Simulation summary

Calculations on ScRhAl (space group Pnma) with DFT-r2SCAN yield an elastic modulus c44 of 57.7 GPa, an elastic modulus c55 of 37.0 GPa and an elastic modulus c66 of 33.3 GPa.
With DFT-r2SCAN, we obtain for Ca3Zn4In2 (space group No. 12) an elastic modulus c44 of 37.9 GPa, an elastic modulus c55 of 26.2 GPa, an elastic modulus c66 of 37.1 GPa, an elastic modulus c15 of -17.5 GPa, an elastic modulus c25 of 1.1 GPa and an elastic modulus c35 of -14.3 GPa.
With r2SCAN+rVV10, we obtain for C16H26Co2O4P2 (space group No. 2) an elastic modulus c11 of 16.9 GPa, an elastic modulus c12 of 7.2 GPa, an elastic modulus c13 of 9.4 GPa, an elastic modulus c22 of 11.8 GPa, an elastic modulus c23 of 7.6 GPa and an elastic modulus c33 of 17.9 GPa.
Calculations on Ge(SeO3)2 (space group No. 14) with DFT-r2SCAN yield an elastic modulus c11 of 159 GPa, an elastic modulus c12 of 32.4 GPa, an elastic modulus c13 of 24.3 GPa, an elastic modulus c22 of 40.8 GPa, an elastic modulus c23 of 33.6 GPa and an elastic modulus c33 of 64.9 GPa.
Calculations on lithium cobalt silicate (Li2CoSiO4) (space group No. 33) with r2SCAN+U yield an elastic modulus c44 of 50.7 GPa, an elastic modulus c55 of 42.1 GPa and an elastic modulus c66 of 48.0 GPa.
Calculations on BaSn2Te3 (space group No. 164) with r2SCAN+rVV10 yield an elastic modulus c11 of 68.6 GPa, an elastic modulus c12 of 17.4 GPa, an elastic modulus c13 of 32.7 GPa, an elastic modulus c33 of 64.1 GPa, an elastic modulus c44 of 39.2 GPa and an elastic modulus c14 of 18.1 GPa.
Calculations on LaZn2Al4 (space group No. 65) with DFT-r2SCAN yield an elastic modulus c11 of 116 GPa, an elastic modulus c12 of 71.4 GPa, an elastic modulus c13 of 50.8 GPa, an elastic modulus c22 of 115 GPa, an elastic modulus c23 of 66.8 GPa and an elastic modulus c33 of 117 GPa.
With DFT-r2SCAN, we obtain for Na2BO2(OH) (space group No. 62) an elastic modulus c44 of 1.0 GPa, an elastic modulus c55 of 24.7 GPa and an elastic modulus c66 of 13.4 GPa.